DFT results

monoclinic MgGeIn₂Ga₂O₈ (Cm, #8); r2SCAN; mh* (harmonic average over directions): 1.983 m0
CrPt12Sn3 (P4/mmm); SevenNet-l3i5 (machine-learned potential) (remark: without LO-TO splitting); highest optical phonon frequency at Γ: 227 cm-1
monoclinic Sr₅O₄Se (C2/m, #12); MACE-MPA-0 (machine-learned potential) (remark: without LO-TO splitting); highest optical phonon frequency at Γ: 372 cm-1
CoNiV2Sb4 (P-3m1), -1.5% biaxial strain in the (0001) plane; PET-OMAD-S (machine-learned potential); strain energy: 3.541 meV atom⁻¹; direction-averaged in-plane stress σip (positive for tension): -2.082 GPa